Crystal  Symmetry  Method  Theoretical band gap [eV]  experiment
LiRhSnO4  Imma  r2SCAN meta-GGA  1.8  -
thallium silver neptunium oxide Tl4AgNp3O12  Im-3m, No. 229  HSE06 hybrid DFT  0.0  -
C10H20CdN10O10  P-1, No. 2  HSE06 hybrid DFT  4.4  -
francium sodium indium bromide Fr2NaInBr6  Fm-3m, No. 225  HSE06 hybrid DFT  3.1  -
C9H9CrNO7  Cc, No. 9  HSE06 hybrid DFT  3.8  -
KBa2Ta3O10  P4/mmm  r2SCAN meta-GGA  2.5  KBa2Ta3O10 (phase not stated): band gap = 3.5 eV (powder)
CaV4O6  P21/m  HSE06 hybrid DFT  0.5  -
Cu2SeBr3  C2/m  HSE06 hybrid DFT  0.0  -